Calculated properties

## interstitial H near the interface of amorphous Al2O3 on amorphous InGaZn4O7, 3.9 Å into the amorphous InGaZn4O7 from interface 2, bonded to 1 O at charge +1, bonded to 1 In + 1 Zn at charge -1
DFT-HSE06 results
remark: one site in one model; shallow levels aren't counted; includes a wider rearrangement of the stack; its depth differs with its charge
most stable charge state over the full EF range of the a-InGaZn4O7 bandgap: 1 e